Simulation summary

compound & case & theory & remark & net spin on all the Al atoms [electrons] & net spin on all the Hf atoms [electrons] & net spin on all the O atoms [electrons] \\
\hline
alpha-Al$_{2}$O$_{3}$ & complex of a Hf-on-Al substitution and a vacant Al site, q = +2, S = 2, approximate C1 symmetry & r2SCAN on HSE06 geometries & the ground state is unsure & -0.06 & 0.00 & 4.07 \\